First-principles data

## trigonal Nb2TiSiC4 (#156), uniaxial [11-20] strain of +0.8%
r2SCAN+SOC results
density of states within about 0.2 eV of the Fermi level: 0.424 states/eV per atom
energy relative to the unstrained cell: 0.499 meV/atom
uniaxial stress, positive in tension: 1.367 GPa

## cubic Y3Si (#221)
HSE results
density of states within about 0.2 eV of the Fermi level: 1.064 states/eV per atom
mean Fermi velocity: 3.837 10⁵ m/s

## tetragonal TiPtPd (#129)
HSE results
density of states within about 0.2 eV of the Fermi level: 0.402 states/eV per atom

## tetragonal Pd5SnSe2 (#139), biaxial ε∥ = -1.5%, (001) plane
GAM results
density of states within about 0.2 eV of the Fermi level: 0.389 states/eV per atom

## trigonal CuAsTe (#164)
r2SCAN+SOC results
density of states within about 0.2 eV of the Fermi level: 0.314 states/eV per atom

## tetragonal Sr2PtAu (#123)
GGA-PBEsol results
density of states within about 0.2 eV of the Fermi level: 0.462 states/eV per atom
mean Fermi velocity: 6.179 10⁵ m/s
shear modulus (Hill average): 23.80 GPa
Young's modulus (Hill average): 62.07 GPa
elastic constant C11: 84.51 GPa
elastic constant C12: 38.29 GPa

## tetragonal Y2BiO2 (#139), biaxial ε∥ = -2.4%, (100) plane
r²SCAN results
density of states within about 0.2 eV of the Fermi level: 0.121 states/eV per atom
mean in-plane stress, positive in tension: -2.753 GPa

## TaNbSi2C4 (P3m1)
GGA-PBEsol results
density of states within about 0.2 eV of the Fermi level: 0.370 states/eV per atom
shear modulus (Hill average): 90.58 GPa
Young's modulus (Hill average): 236.9 GPa
elastic constant C11: 379.1 GPa
elastic constant C12: 116.4 GPa
elastic constant C13: 112.6 GPa

## rhombohedral Ba2Li3Ge (#166)
WC results
density of states within about 0.2 eV of the Fermi level: 1.017 states/eV per atom

## tetragonal Pt2CuIn (#139)
GGA-PBEsol results
density of states within about 0.2 eV of the Fermi level: 0.280 states/eV per atom
mean Fermi velocity: 9.569 10⁵ m/s
shear modulus (Hill average): 62.30 GPa
Young's modulus (Hill average): 169.2 GPa
elastic constant C11: 253.8 GPa
elastic constant C12: 167.4 GPa

## tetragonal Sc2RuNi (#123)
BEEF-vdW results
remark: doubtful
density of states within about 0.2 eV of the Fermi level: 0.437 states/eV per atom
mean Fermi velocity: 3.724 10⁵ m/s

## tetragonal YIn4As5 (#119)
optB86b-vdW results
density of states within about 0.2 eV of the Fermi level: 0.051 states/eV per atom

## monoclinic BaN2 (barium pernitride) (#15)
r²SCAN results
density of states within about 0.2 eV of the Fermi level: 0.473 states/eV per atom
Drude plasma energy (mean over directions): 4.708 eV
resistivity times mean free path, ρλ (mean over directions): 12.93 10⁻¹⁶ Ω m²

## tetragonal TaTiNb4Si4 (#83), biaxial ε∥ = +0.5%, (001) plane
TPSS results
density of states within about 0.2 eV of the Fermi level: 0.554 states/eV per atom

## cubic perovskite BaMoO3, +1% uniaxial deformation along [001], cell otherwise fixed
HSE12s results
density of states within about 0.2 eV of the Fermi level: 0.332 states/eV per atom
energy relative to the unstrained cell: 0.569 meV/atom
uniaxial stress, positive in tension: 1.909 GPa

## inverse perovskite Er3InN
r²SCAN results
density of states within about 0.2 eV of the Fermi level: 1.529 states/eV per atom
spin polarisation near the Fermi level: -84.56 %
largest spin moment on one atom: 2.736 μB

## Sc3AlO (Pm-3m), on the lattice of Sc3GaO
HSE results
density of states within about 0.2 eV of the Fermi level: 0.517 states/eV per atom

## tetragonal HfTaSi2 (#123), in the unit cell of HfTaAl2
HSE12 results
density of states within about 0.2 eV of the Fermi level: 0.429 states/eV per atom

## rhombohedral CaTaN2 (#166)
HSE results
density of states within about 0.2 eV of the Fermi level: 0.257 states/eV per atom
mean Fermi velocity: 7.162 10⁵ m/s
shear modulus (Hill average): 162.8 GPa
Young's modulus (Hill average): 390.8 GPa
elastic constant C11: 452.6 GPa
elastic constant C12: 102.7 GPa

## tetragonal Au2AgSn (#119)
GGA-PBEsol results
density of states within about 0.2 eV of the Fermi level: 0.264 states/eV per atom
mean Fermi velocity: 9.541 10⁵ m/s
shear modulus (Hill average): 18.62 GPa
Young's modulus (Hill average): 53.07 GPa
elastic constant C11: 139.5 GPa
elastic constant C12: 108.6 GPa

## monoclinic VSnSSe3 (#8)
HSE06+D3(BJ) results
density of states within about 0.2 eV of the Fermi level: 0.072 states/eV per atom
spin polarisation near the Fermi level: 75.40 %
largest spin moment on one atom: 1.260 μB

## cubic Ti3In (#221)
r²SCAN results
density of states within about 0.2 eV of the Fermi level: 1.014 states/eV per atom
Drude plasma energy (mean over directions): 3.136 eV
resistivity times mean free path, ρλ (mean over directions): 13.83 10⁻¹⁶ Ω m²

## rhombohedral MnCo2Zn4 (#166)
HSE results
density of states within about 0.2 eV of the Fermi level: 0.232 states/eV per atom
spin polarisation near the Fermi level: -8.92 %
largest spin moment on one atom: 4.147 μB

## orthorhombic Eu4AgAs (#65)
optB88-vdW+U results
remark: doubtful
density of states within about 0.2 eV of the Fermi level: 0.719 states/eV per atom